DFT results

Q: What does r2SCAN+D3(BJ) give for Li2CdPbO4 (space group I-42m)?
A: The computed smallest direct gap is 1.274 eV.

Q: What does optPBE-vdW give for Sc3ZnAl2 (space group P4/mmm)?
A: The volume is 19.2 Å³ per atom.

Q: What does PET-OMat-S (machine-learned potential) give for In2PSb (space group No. 12)?
A: The volume is 25.1 Å³ per atom.

Q: What does MN15-L give for AgAlTe2 (silver aluminum telluride) (space group No. 115) (constrained to the AgGaTe2 lattice)?
A: The computed band gap is 1.26 eV.
When unstrained AgAlTe2 (chalcopyrite, I-42d) is measured, the band gap is 2.27 eV (300 K).

Q: What does hybrid DFT (HSE06) give for Cu2AlGaSe2Te2 (space group No. 5)?
A: The highest zone-centre vibration of the computed cell is 336.0 cm⁻¹ and the energy of mixing from CuAlSeTe and CuGaSeTe in the I212121 structure is 0.646 meV/atom.

Q: What does DFT (LDA) give for YVOSe2 (space group C2/m) (at 5 GPa)?
A: The density of states within about 0.2 eV of the Fermi level is 0.805 states/eV per atom, the spin polarisation near the Fermi level is 92.27 % and the largest spin moment on one atom is 1.779 μB.

Task: estimate the DFT (r2SCAN) result for HfCdZn (space group No. 129) (constrained to the HfAgZn lattice).
Answer: resistivity from phonons at 300 K (in the basal plane) 42.71 μΩ cm, resistivity from phonons at 300 K (along c) 68.04 μΩ cm, electron-phonon coupling constant λ 0.880 and electrons' mean free path at 300 K 3.324 nm

Q: What does DFT (r2SCAN) give for MgCd3Se4 (space group No. 215)?
A: The density is 4.991 g/cm³, the mean distance to the nearest neighbour is 2.607 Å, the lattice constant a is 6.086 Å and the mean distance from the Se site to its 4 nearest neighbours is 2.636 Å.

Task: estimate the DFT (r2SCAN) result for SrCdO2 (space group No. 152).
Answer: mean electron effective mass 0.38 electron masses

Q: What does DFT (PBEsol) give for GaAl3PAs3 (space group Amm2) (+3% biaxial strain in the (001) plane, other dimensions held)?
A: The computed smallest direct gap is 0.783 eV.

Task: estimate the MGGAC result for TmAgSe2 (space group No. 113) (remark: doubtful: the average over energy may be far from the value at the Fermi level itself, and can even change the other way).
Answer: density of states within about 0.2 eV of the Fermi level 0.589 states/eV per atom and spin polarisation near the Fermi level -95.61 %

Q: What does vdW-DF2 give for NbRh2Zn (space group No. 123)?
A: The elastic constant C13 is 131.9 GPa, the elastic constant C33 is 167.7 GPa, the elastic constant C44 is 66.71 GPa, the Poisson's ratio (Hill average) is 0.367, the longitudinal speed of sound in a polycrystal is 4.644 km/s and the transverse speed of sound in a polycrystal is 2.127 km/s.